First-principles data

Ti4Mn3Ru (space group P4/mmm) / r2SCAN meta-GGA / Ti 3d electron count per atom (filled states) 2.9 / titanium 3d band centre (filled states only, Fermi level at zero) -1.88 eV / Mn 3d electron count per atom (filled states) 5.9 / manganese 3d band centre (filled states only, Fermi level at zero) -1.86 eV / Ru 4d electron count per atom (filled states) 7.4 / ruthenium 4d band centre (filled states only, Fermi level at zero) -2.76 eV
monoclinic In₂GeSe₄ (space group C2/m) / r2SCAN+rVV10 / avg. Bader charge (In) 1.21 e / avg. Bader charge (Ge) 0.78 e / avg. Bader charge (Se) -0.80 e
tetragonal Nb₂NiRuSn₂ (space group I4̄2d) / r2SCAN meta-GGA / shear modulus G 73.7 GPa / Young's modulus 192 GPa / ν 0.30 / crystal density 8.62 g/cm^3 / hydrostatic bulk modulus 163 GPa / universal anisotropy index A^U 0.02
rhombohedral Ag₃AuS₂ (space group R32) / r2SCAN meta-GGA / bulk elastic modulus 47 GPa
monoclinic TlPu(SO₄)₂ (space group C2/m) / r2SCAN shifted to the HSE06 gap / direct optical absorption onset E_onset at 1 μm⁻¹ 4.10 eV / calculated absorption edge offset above E_g 0.37 eV / direct optical absorption onset E_onset at 10 μm⁻¹ 6.75 eV / direct absorption coefficient at 589 nm 0.00 per μm / photovoltaic efficiency limit of a 0.5 μm film from direct optical transitions 0.0 %
tetragonal Mg₄In₄Sn (space group I4/mmm) / r2SCAN meta-GGA / mean Bader basin volume V_Bader of Mg 9.1 Å^3 / mean Bader basin volume V_Bader of In 34.0 Å^3 / mean Bader basin volume V_Bader of Sn 39.6 Å^3
MoNi6Ga (space group P4/mmm) / r2SCAN meta-GGA / d_NN(Mo–Ni) 2.52 Å / d_NN(Ni–Ga) 2.52 Å / closest Ni–Ni contact distance 2.52 Å
monoclinic C₁₁H₁₃CuNO₆ (space group P2₁) / r2SCAN+rVV10 / second-order elastic constant C11 39.0 GPa / second-order elastic constant C12 15.2 GPa / second-order elastic constant C13 12.7 GPa / second-order elastic constant C22 28.6 GPa / second-order elastic constant C23 14.5 GPa / second-order elastic constant C33 26.0 GPa
Mg3MnNi2 (space group Fd-3m) / r2SCAN meta-GGA / site-resolved magnetic moment (Mg) -0.05 μ_B / site-resolved magnetic moment (Mn) 3.39 μ_B / site-resolved magnetic moment (Ni) 0.40 μ_B
InO(OH) (space group Pmn21) / r2SCAN meta-GGA / second-order elastic constant C44 101 GPa / second-order elastic constant C55 54.6 GPa / second-order elastic constant C66 56.6 GPa
tetragonal V₄Al₅ (space group I4/mmm) / r2SCAN meta-GGA / V 3d projected DOS at the Fermi level (states/eV per V atom) 0.65 / Al 3p projected DOS at the Fermi level (states/eV per Al atom) 0.18
rhombohedral CmHI₂ (space group R3m) / r2SCAN+rVV10 / electron band mass 42.00 m₀
TiFeCoAl (space group F-43m) / r2SCAN meta-GGA / Al 3p electron count per atom (filled states) 2.6 / occupied Al 3p band centre relative to the VBM -3.27 eV
La2CoNi3Si4 (space group P-4m2) / r2SCAN meta-GGA / heat of formation -0.75 eV/atom
triclinic C₁₄H₈Br₆ (space group P1̄) / HSE06 hybrid DFT / calculated band gap 3.20 eV
rhombohedral Y₈As₄PSe₃ (space group R3̄m) / r2SCAN meta-GGA / CIE 1976 lightness 56 / a* value 0.00 / b* -9 / CIELAB chroma C* 9